According to r2SCAN meta-GGA, In₂SbAsS₆ (space group No. 31) has a directional harmonic mean hole mass ⟨1/mh*⟩⁻¹ of 1.035 mₑ, a VRH shear modulus G of 11.48 GPa, an E_Hill of 29.51 GPa, a Poisson's ratio (Hill) of 0.285 and a longitudinal acoustic velocity (polycrystalline average) of 3.026 km s⁻¹.
According to r2SCAN+SOC, Nb₃Ge₅As (space group No. 5) has an electronic DOS in a window of about ±0.2 eV centered on the Fermi energy of 0.318 states/eV per atom.
At the r2SCAN meta-GGA level, CuAu-type NbIr shows a softest optical mode frequency at q = 0 (negative if unstable) of 146.0 cm-1.
According to WC, ZnPd₂Cu (space group No. 225) (biaxially strained by +1.6% in the (110) plane, cell otherwise fixed) has a calculated VBM–CBM gap of 0.0 eV.
At the DFT (PBEsol) level, rock-salt yttrium monophosphide (space group No. 225) shows a K0 of 92 GPa.
At the PET-OMat-S (machine-learned potential) level, WTiSi₂ (space group No. 11) shows a VRH shear modulus G of 89.48 GPa, an E_Hill of 231.2 GPa, a Poisson's ratio (Hill) of 0.292, a longitudinal acoustic velocity (polycrystalline average) of 6.079 km s⁻¹, a polycrystalline shear wave velocity of 3.297 km s⁻¹ and an elastic-constant Debye temperature TD of 448.9 K.
According to HISS, HfZn (space group No. 129) has a calculated VBM–CBM gap of 0.0 eV.
According to DFT (PBEsol), Sc2Hf3N4 (space group P-3m1) has a heat of formation of -1.8 eV/atom.
According to MACE-MPA-0 (machine-learned potential), CaGa₂P₂O₇ (space group No. 155) has a softest optical mode frequency at q = 0 (negative if unstable) of -42.48 cm-1.
According to HSE06 hybrid DFT, hcp Au (space group P63/mmc) (started as hcp) has a calculated VBM–CBM gap of 0.0 eV. Measurements on Au (phase not stated) find a band gap of 0 eV (a metal, no gap).
At the WC level, ScTaIr2 (space group Cmmm) shows an electronic DOS in a window of about ±0.2 eV centered on the Fermi energy of 0.747 states/eV per atom and an average Fermi velocity of 4.369 10⁵ m/s.
According to MACE-MPA-0 (machine-learned potential), ZrNiSi (space group No. 129) has a single-crystal elastic constant C44 of 93.37 GPa, a Poisson's ratio (Hill) of 0.263, a longitudinal acoustic velocity (polycrystalline average) of 6.761 km s⁻¹, a polycrystalline shear wave velocity of 3.833 km s⁻¹ and an elastic-constant Debye temperature TD of 510.8 K.
According to DFT (PBEsol), CoNiAl₂ (space group No. 123) (fixed CoNiZn₂ cell) has an electronic DOS in a window of about ±0.2 eV centered on the Fermi energy of 0.406 states/eV per atom and an average Fermi velocity of 5.174 10⁵ m/s.
At the DFT-LDA level, Fe₄CoNiB₄ (space group No. 12) (remark: doubtful: it includes the strain energy of another functional's geometry) shows a heat of formation of -0.3 eV/atom.
According to r2SCAN meta-GGA, CuAgPb₂N₂O₂ (space group No. 6) has a softest optical mode frequency at q = 0 (negative if unstable) of -26.93 cm-1.
At the PET-OMAD-S (machine-learned potential) level, Be₂CdZnTe₄ (space group No. 82) shows a VRH shear modulus G of 25.10 GPa, an E_Hill of 64.60 GPa, a single-crystal elastic constant C11 of 75.37 GPa, a single-crystal elastic constant C12 of 39.77 GPa, a single-crystal elastic constant C13 of 39.43 GPa and a single-crystal elastic constant C33 of 67.54 GPa.